amorphous-phase Ga<sub>2</sub>O<sub>3</sub>, Ga atom (bonded to 4 O; to 5 O without the defect; 2.05 Å from the defect) at an O vacancy (charge 0; the missing O was bonded to 3 Ga; nearest metals Ga at 2.1 Å, Ga at 2.1 Å, Ga at 2.3 Å, Ga at 3.0 Å and Ga at 3.2 Å) | r2SCAN meta-GGA (remark: not checked against measurements; a learned potential made the glass; with the core hole its sign may differ) | initial-state Ga 1s core-level binding energy shift relative to the Ga average in the defect-free film 0.51 eV | initial-state Ga 1s core-level binding energy shift relative to the same atom in the defect-free structure 0.44 eV
amorphous GaZnO_x (Ga/Zn = 5/1), Ga atom (bonded to 5 O; 3.92 Å from the defect) at interstitial H (charge -1; as H on metal; nearest metals Ga at 1.5 Å, Ga at 2.5 Å, Ga at 2.8 Å, Ga at 2.9 Å and Ga at 2.9 Å) | r2SCAN meta-GGA (remark: not checked against measurements; a learned potential made the glass; usually not the lowest form at this charge; includes a lasting rearrangement of the glass; without the cell's charged background, about 0.2 eV higher per unit of positive charge; with the core hole its sign may differ) | initial-state Ga 1s core-level binding energy shift relative to the Ga average in the defect-free film -0.40 eV | initial-state Ga 1s core-level binding energy shift relative to the same atom in the defect-free structure -0.36 eV
amorphous Ga-Zn oxide (Ga:Zn = 1:1), Ga atom (bonded to 4 O; 3.21 Å from the defect) at an O vacancy (charge +2; the missing O was bonded to 2 Ga and 2 Zn; nearest metals Ga at 2.2 Å, Zn at 2.4 Å, Zn at 2.5 Å, Ga at 2.6 Å and Ga at 3.2 Å) | r2SCAN meta-GGA (remark: not checked against measurements; a learned potential made the glass; without the cell's charged background, about 0.2 eV higher per unit of positive charge; with the core hole its sign may differ) | initial-state Ga 1s core-level binding energy shift relative to the Ga average in the defect-free film -0.01 eV | initial-state Ga 1s core-level binding energy shift relative to the same atom in the defect-free structure 0.34 eV
a-InGaZnO (In:Ga:Zn = 2:3:1), Ga atom (bonded to 4 O; 3.93 Å from the defect) at an O vacancy with one H 6.0 Å away (charge -1; as H on metal; the missing O was bonded to 1 In and 2 Ga; the metals nearest to the vacant site are In at 2.0 Å, Zn at 2.3 Å, Ga at 2.5 Å, Ga at 3.0 Å and In at 3.1 Å) | r2SCAN meta-GGA (remark: not checked against measurements; a learned potential made the glass; it may ionize in a larger cell; metals trap two of the electrons, and in HSE06 such forms are almost never as stable as charge +1; without the cell's charged background, about 0.2 eV higher per unit of positive charge; with the core hole its sign may differ) | initial-state Ga 1s core-level binding energy shift relative to the Ga average in the defect-free film 0.10 eV | initial-state Ga 1s core-level binding energy shift relative to the same atom in the defect-free structure 0.17 eV
amorphous InGaZnO4, Ga atom (bonded to 4 O; 2.92 Å from the defect) at an O vacancy holding one H (charge -1; as H on metal; the missing O was bonded to 1 In, 2 Ga and 1 Zn; nearest metals Zn at 1.9 Å, Ga at 1.9 Å, In at 2.5 Å, Ga at 2.9 Å and Ga at 3.1 Å) | r2SCAN meta-GGA (remark: not checked against measurements; a learned potential made the glass; it may ionize in a larger cell; metals trap two of the electrons, and in HSE06 such forms are almost never as stable as charge +1; includes a lasting rearrangement of the glass; without the cell's charged background, about 0.2 eV higher per unit of positive charge; with the core hole its sign may differ) | initial-state Ga 1s core-level binding energy shift relative to the Ga average in the defect-free film 0.09 eV | initial-state Ga 1s core-level binding energy shift relative to the same atom in the defect-free structure 0.13 eV